Calculated properties

Measurements on CrN (NaCl type, Fm-3m) find a cohesive energy of 5.14 eV per atom. Measurements on CrN (cubic, Fm-3m) find a density of 6.14 g/cm³ (theoretical density). According to DFT-PBE, CrN (R-3m) has a density of 6.78 g/cm³, an energy above competing phases of 57 meV/atom, a cohesive energy of 5.16 eV/atom and a states at Fermi level of 0.75 per eV per atom.
In the lab, NaVO3 (β, metamunirite, Pnma) shows a density of 2.92 g/cm³ (calculated from unit cell, X-ray). At the DFT-r2SCAN level, NaVO3 (R-3) shows a density of 3.58 g/cm³ and a cohesive energy of 5.31 eV/atom.
At the DFT-r2SCAN level, Re2CaO6 (P21/c) shows a density of 7.94 g/cm³, a cohesive energy of 5.88 eV/atom and a states at Fermi level of 0.19 per eV per atom.
According to DFT-r2SCAN, ilmenite-type VCuO3 (R-3) has a density of 5.47 g/cm³, an energy above competing phases of -3 meV/atom and a cohesive energy of 5.33 eV/atom.
When NbMnO4 (rutile, P42/mnm) is measured, the density is 5.02 g/cm³ (293 K, pycnometry). At the DFT-r2SCAN level, NbMnO4 (C2/m) shows a density of 4.59 g/cm³, an energy above competing phases of 22 meV/atom and a cohesive energy of 6.04 eV/atom.
According to DFT-r2SCAN, Rb2LiYF6 (Fm-3m) has a density of 4.08 g/cm³ and a cohesive energy of 4.85 eV/atom.
According to DFT-r2SCAN, Pt3LaB2 (P6/mmm) has a density of 14.05 g/cm³, an energy above competing phases of 267 meV/atom, a cohesive energy of 6.15 eV/atom and a states at Fermi level of 0.48 per eV per atom.
At the DFT-PBE level, Pt5Pr (P6/mmm) shows a density of 16.34 g/cm³, an energy above competing phases of -61 meV/atom and a states at Fermi level of 0.73 per eV per atom.
According to r2SCAN+U, FeMnF5 (C2) has a density of 3.94 g/cm³ and an energy above competing phases of 31 meV/atom.
At the r2SCAN+rVV10 level, FeNiOF3 (Pmn21) shows a density of 4.80 g/cm³, an energy above competing phases of 0 meV/atom and a cohesive energy of 4.77 eV/atom.
According to DFT-r2SCAN, Al3Fe3YLu2 (R-3m) has a density of 7.16 g/cm³ and an energy above competing phases of 32 meV/atom.
At the r2SCAN+rVV10 level, FeK2SbSe4 (C2/m) shows a density of 3.68 g/cm³, an energy above competing phases of 86 meV/atom and a cohesive energy of 3.32 eV/atom.
According to DFT-r2SCAN, Li2CoFeO4 (I-4m2) has a density of 4.57 g/cm³ and a cohesive energy of 4.72 eV/atom.
In the lab, SiS2 (Ibam) shows a density of 2.04 g/cm³ (orthorhombic) and a cohesive energy of 4.21 eV per atom (heats of formation). According to r2SCAN+rVV10, orthorhombic SiS2 has a density of 2.10 g/cm³, an energy above competing phases of 7 meV/atom and a cohesive energy of 4.40 eV/atom.
According to r2SCAN+D4, SbCl2F (Ama2) has a density of 3.36 g/cm³ and an energy above competing phases of 26 meV/atom.
At the DFT-PBE level, InPd3 (P63/mmc) shows a density of 10.93 g/cm³, a cohesive energy of 3.79 eV/atom and a states at Fermi level of 0.63 per eV per atom.
Measurements on UCs2O4 (I4/mmm) find a density of 6.59 g/cm³ (ceramic, 298 K, theoretical density from X-ray lattice parameters, spark plasma sintered sample, powder XRD). According to DFT-r2SCAN, UCs2O4 (I4/mmm) has a density of 6.50 g/cm³, an energy above competing phases of -107 meV/atom and a cohesive energy of 5.44 eV/atom.
At the r2SCAN+rVV10 level, SnLi2Te2 (P-3m1) shows a density of 4.80 g/cm³, an energy above competing phases of 52 meV/atom and a cohesive energy of 3.11 eV/atom.
At the DFT-r2SCAN level, Cr2CuLi2O8 (P-1) shows a density of 3.36 g/cm³, an energy above competing phases of 9 meV/atom and a cohesive energy of 4.63 eV/atom.
At the DFT-r2SCAN level, Ta8Li8OS15 (Cm) shows a density of 6.75 g/cm³ and a cohesive energy of 5.34 eV/atom.
At the DFT-r2SCAN level, Ni2LiH3 (P3112) shows a density of 5.52 g/cm³, an energy above competing phases of 65 meV/atom, a cohesive energy of 3.16 eV/atom and a states at Fermi level of 0.25 per eV per atom.
According to DFT-PBE, Pt2RhMn2 (I4mm) has a density of 13.97 g/cm³, an energy above competing phases of 39 meV/atom, a cohesive energy of 5.26 eV/atom and a states at Fermi level of 0.86 per eV per atom.
According to r2SCAN+rVV10, Al3O4F (Cc) has a density of 3.83 g/cm³, an energy above competing phases of 75 meV/atom and a cohesive energy of 6.32 eV/atom.
In experiments on TeO2 (P41212), the density is 6 g/cm³ (paratellurite, 293 K) and the cohesive energy is 241.8 kcal/mol. At the DFT-PBE level, alpha-TeO2 shows a density of 5.55 g/cm³, an energy above competing phases of 10 meV/atom and a cohesive energy of 3.86 eV/atom.
According to r2SCAN+rVV10, CsAgCl3 (I4/mcm) has a density of 4.31 g/cm³, an energy above competing phases of -41 meV/atom, a cohesive energy of 2.99 eV/atom and a states at Fermi level of 0.20 per eV per atom.
At the DFT-PBE level, SrLi2Te2 (P-3m1) shows a density of 4.08 g/cm³ and a cohesive energy of 3.26 eV/atom.
According to r2SCAN+D4, SiPH6I (Pmn21) has a density of 1.94 g/cm³ and an energy above competing phases of 33 meV/atom.
At the r2SCAN+rVV10 level, K2NiF4-type CrSr2O4 shows a density of 5.43 g/cm³, an energy above competing phases of -19 meV/atom, a cohesive energy of 5.60 eV/atom and a states at Fermi level of 0.22 per eV per atom.
Experiment gives SnSe (Pnma) a density of 6.18 g/cm³ (orthorhombic distorted rock salt, 300 K) and a cohesive energy of 619 kJ/mol (heats of formation). According to DFT-r2SCAN, alpha-SnSe has a density of 5.79 g/cm³ and a cohesive energy of 3.33 eV/atom.
Experimentally, SnTi3 (P63/mmc) has a density of 6 g/cm³. At the DFT-r2SCAN level, SnTi3 (Pm-3n) shows a density of 5.96 g/cm³, an energy above competing phases of -55 meV/atom, a cohesive energy of 4.67 eV/atom and a states at Fermi level of 0.61 per eV per atom.
At the DFT-r2SCAN level, UBe4N4 (I4/m) shows a density of 7.19 g/cm³, an energy above competing phases of 114 meV/atom and a cohesive energy of 5.63 eV/atom.
At the r2SCAN+rVV10 level, Li5CuBi2 (I-42d) shows a density of 6.05 g/cm³ and a cohesive energy of 2.62 eV/atom.